First-principles data

* wurtzite AlN, Hf_Al–V_N, charge -1, spin 1/2, about C1 symmetry, nucleus: Al with 4 N at 1.87 to 1.90 Å, 5.3 Å from the atom with the most spin: DD-PBE0 on HSE06 geometries (remark: the isotropic part lacks core polarization) isotropic ²⁷Al hyperfine coupling a 28.8 MHz, axial ²⁷Al hyperfine coupling b (A∥ = a + 2b) 1.78 MHz
* α-Al2O3, Hf_Al–V_Al, charge 0, spin 1, about C1 symmetry, nucleus: Al with 6 O at 1.84 to 1.99 Å, 3.38 Å from the atom with the most spin: r²SCAN on HSE06 geometries (remark: the isotropic part lacks core polarization) isotropic ²⁷Al hyperfine coupling a -9.70 MHz, axial ²⁷Al hyperfine coupling b (A∥ = a + 2b) 0.46 MHz